Calculated properties

PBE+D3(BJ) gives Nb2SSe3 (space group P-6m2) (+1.5% biaxial strain in the (0001) plane) a lattice parameter a of 3.449 Å, a c-axis length of 24.61 Å, a mass per unit volume of 5.960 g/cm³, an average nearest-neighbor distance ⟨d_NN⟩ of 2.563 Å, a distance from selenium to the closest atom in its first coordination shell of 2.600 Å and a largest Se–ligand distance in the first coordination shell of 2.619 Å.